{"formula": "cyclo[C(CH2CH3)CH2CH2CH2CH]/Ni2Al3(10-11) adsorption system (Al-terminated surface)", "xc": "rev-vdW-DF2", "adsorption zero-point energy difference, adsorbed minus free state [eV]": -0.04, "adsorbate net charge from Bader charge analysis [e]": -1.42, "adsorption-induced work function shift Δφ for a surface area of 1.21 nm² per adsorbate [eV]": -0.03, "highest harmonic vibrational frequency of the adsorbate [cm⁻¹]": 3001}
{"formula": "AlHF2 adsorbed on the Al-terminated NiAl(100) surface", "xc": "rev-vdW-DF2", "adsorption zero-point energy difference, adsorbed minus free state [eV]": 0.02, "adsorbate net charge from Bader charge analysis [e]": -1.09, "adsorption-induced work function shift Δφ for a surface area of 1.0 nm² per adsorbate [eV]": 0.34, "highest harmonic vibrational frequency of the adsorbate [cm⁻¹]": 1891}
{"formula": "dmbd adsorbed on Al/Ru-terminated RuAl(110)", "case": "dmbd: 2,3-dimethylbutadiene", "xc": "rev-vdW-DF2", "adsorption zero-point energy difference, adsorbed minus free state [eV]": 0.01, "adsorbate net charge from Bader charge analysis [e]": -0.46, "adsorption-induced work function shift Δφ for a surface area of 1.01 nm² per adsorbate [eV]": -0.63, "highest harmonic vibrational frequency of the adsorbate [cm⁻¹]": 3083}
{"formula": "CH3F adsorbed on Si-terminated ZrSi2(021) (c < a < b)", "xc": "rev-vdW-DF2", "adsorption zero-point energy difference, adsorbed minus free state [eV]": 0.03, "adsorbate net charge from Bader charge analysis [e]": -0.07, "adsorption-induced work function shift Δφ for a surface area of 0.92 nm² per adsorbate [eV]": -0.72, "highest harmonic vibrational frequency of the adsorbate [cm⁻¹]": 3069}
{"formula": "SiH3Br bound to the Si-terminated (210) face of HfSi (unit cell with b < c < a)", "xc": "rev-vdW-DF2", "remark": "some starts fell apart, so it may be short-lived", "adsorption zero-point energy difference, adsorbed minus free state [eV]": -0.01, "adsorbate net charge from Bader charge analysis [e]": -0.82, "adsorption-induced work function shift Δφ for a surface area of 1.07 nm² per adsorbate [eV]": 0.22, "highest harmonic vibrational frequency of the adsorbate [cm⁻¹]": 2162}
{"formula": "IrF5 adsorbed on the Ir (100) facet", "xc": "rev-vdW-DF2", "adsorption zero-point energy difference, adsorbed minus free state [eV]": 0.01, "adsorbate net charge from Bader charge analysis [e]": -1.19, "adsorption-induced work function shift Δφ for a surface area of 1.19 nm² per adsorbate [eV]": 0.81, "highest harmonic vibrational frequency of the adsorbate [cm⁻¹]": 596}
{"formula": "atomic F adsorbate/CoSi2(110) (mixed Co/Si termination)", "xc": "rev-vdW-DF2", "adsorption zero-point energy difference, adsorbed minus free state [eV]": 0.05, "adsorbate net charge from Bader charge analysis [e]": -0.87, "adsorption-induced work function shift Δφ for a surface area of 1.21 nm² per adsorbate [eV]": 0.15, "highest harmonic vibrational frequency of the adsorbate [cm⁻¹]": 572}
{"formula": "atomic F adsorbed on Al-terminated D023-ZrAl3(110)", "xc": "rev-vdW-DF2", "adsorption zero-point energy difference, adsorbed minus free state [eV]": 0.05, "adsorbate net charge from Bader charge analysis [e]": -0.98, "adsorption-induced work function shift Δφ for a surface area of 1.47 nm² per adsorbate [eV]": 0.00, "highest harmonic vibrational frequency of the adsorbate [cm⁻¹]": 334}
{"formula": "CH3I adsorbed on tetragonal MoSi2(110) with mixed Mo/Si termination", "xc": "rev-vdW-DF2", "adsorption zero-point energy difference, adsorbed minus free state [eV]": 0.02, "adsorbate net charge from Bader charge analysis [e]": 0.04, "adsorption-induced work function shift Δφ for a surface area of 1.25 nm² per adsorbate [eV]": -0.51, "highest harmonic vibrational frequency of the adsorbate [cm⁻¹]": 3101}
{"formula": "SiF3CH3 adsorbed on the (131) surface of C54-phase TiSi2 with mixed Si/Ti termination (lattice parameters a < b < c)", "xc": "rev-vdW-DF2", "adsorption zero-point energy difference, adsorbed minus free state [eV]": 0.01, "adsorbate net charge from Bader charge analysis [e]": -0.06, "adsorption-induced work function shift Δφ for a surface area of 1.11 nm² per adsorbate [eV]": -0.41, "highest harmonic vibrational frequency of the adsorbate [cm⁻¹]": 3035}